According to DD-r2SCAN, C on O's site in hexagonal La2O3 (P-3m1) (net spin 0 μB at charge +4 and 1 μB at charge +3, in a metastable form at charge +4) (remark: one charge is never the lowest (negative U); such values missed their lab check) has an emission FWHM at 0 K for electron capture in charge state +4 of 0.51 eV.

At the DD-r2SCAN level, interstitial Ag in alpha-Al2O3 (R-3c) (net spin 1 μB at charge +2 and 0 μB at charge +1) (remark: the same atoms are lower as another defect; such values missed their lab check) shows an emission FWHM at 0 K for electron capture in charge state +2 of 0.82 eV and a luminescence band width at 0 K for capture of a hole by the defect with charge +1 of 0.74 eV.

At the DD-r2SCAN level, interstitial W in monoclinic HfO2 (P21/c) (net spin 0 μB at charge +6 and 1 μB at charge +5) (remark: an unsure charge correction; such values missed their lab check) shows an emission FWHM at 0 K for electron capture in charge state +6 of 0.52 eV.

According to HSE, a vacancy–silicon defect pair (V_Ge–Si_Ge) in Ge (N↑ − N↓ equivalent to 2 μB at q = -2 and 1 μB at q = -3) (remark: the spin is unsure; the pair isn't bound at some charges; depends on the cell's size; such values missed their lab check) has an emission FWHM at 0 K for electron capture in charge state -2 of 0.06 eV and a luminescence band width at 0 K for capture of a hole by the defect with charge -3 of 0.04 eV.

At the HISS level, titanium-site gold (Au_Ti) in rutile TiO₂ (P4₂/mnm) (N↑ − N↓ equivalent to 0 μB at q = +1 and 1 μB at q = 0) (remark: one charge is never the lowest (negative U); depends on the cell's size; the host also self-traps holes; a lower state was found; such values missed their lab check) shows a luminescence band width at 0 K for capture of a hole by the defect with charge 0 of 0.66 eV.

At the r²SCAN level, a vacancy–magnesium defect pair (V_Ga–Mg_Ga) in GaN (N↑ − N↓ equivalent to 2 μB at q = -2 and 1 μB at q = -3) (remark: the pair isn't bound at some charges; such values missed their lab check) shows a luminescence band width at 0 K for capture of a hole by the defect with charge -3 of 0.30 eV.

According to r²SCAN, a vacancy of O next to interstitial H in HfZrO4 (Pc) (on the O site with 2 Hf + 2 Zr neighbours at a mean 2.19 Å, net spin 0 μB at charge -1 and 1 μB at charge -2, in a metastable form at charge -2) (remark: one charge would lose its carrier to a band; the host also self-traps holes; such values missed their lab check) has a luminescence band width at 0 K for capture of a hole by the defect with charge -2 of 0.46 eV.

At the r²SCAN level, silicon-site manganese (Mn_Si) in 3C-SiC (N↑ − N↓ equivalent to 3 μB at q = 0 and 4 μB at q = -1) (remark: such values missed their lab check) shows a luminescence band width at 0 K for capture of a hole by the defect with charge -1 of 0.36 eV.

At the HISS level, oxygen-site selenium (Se_O) in monoclinic ZrO₂ (P2₁/c) (O site with Zr coordination number 3 and average bond distance 2.09 Å, supercell moment 0 μB for charge 0, 1 μB for charge -1) (remark: the host also self-traps holes; such values missed their lab check) shows a luminescence band width at 0 K for capture of a hole by the defect with charge -1 of 0.54 eV.

According to DD-r2SCAN, a ruthenium interstitial defect (Ruᵢ) in GaAs (N↑ − N↓ equivalent to 1 μB at q = +1 and 2 μB at q = 0) (remark: such values missed their lab check) has an emission FWHM at 0 K for electron capture in charge state +1 of 0.11 eV.

According to HISS, a hydrogen–titanium defect pair (Hᵢ–Ti_Si) in β-Si₃N₄ (P6₃/m) (N↑ − N↓ equivalent to 0 μB at q = -1 and 1 μB at q = -2) (remark: such values missed their lab check) has an emission FWHM at 0 K for electron capture in charge state -1 of 0.62 eV and a luminescence band width at 0 K for capture of a hole by the defect with charge -2 of 0.61 eV.